How well do first-principles methods describe D03 Mg3La?

Lattice constant a: calculated: DFT (PBEsol) 7.426 Å; DFT (PBE) 7.502 Å; r2SCAN meta-GGA 7.488 Å | lab: 7.48 Å (BiF3 type (D03)); 7.494 Å (BiF3 type)